| Crystal | Space group | Case | Method | Result |
|---|---|---|---|---|
| wurtzite AlN | P63mc | Mg on Al's site next to Y on Al's site, charge 0, spin 1/2, about Cs symmetry | PBEsol on HSE06 geometries | total spin population on the Al atoms 0.02 electrons; total spin population on the Mg atoms 0.00 electrons; total spin population on the N atoms 0.94 electrons; total spin population on the Y atoms 0.04 electrons |
| α-Al2O3 | R-3c | interstitial Ta, charge 0, spin 1/2, about C1 symmetry | PBEsol on HSE06 geometries | total spin population on the Al atoms 0.09 electrons; total spin population on the O atoms 0.28 electrons; total spin population on the Ta atoms 0.63 electrons |